First-principles data

Compound & Space group & Method & Density of states within about 0.2 eV of the Fermi level [states/eV per atom] \\
\hline
trigonal Ti3VAl2C2 & #156 & DFT (r2SCAN) & 0.400 \\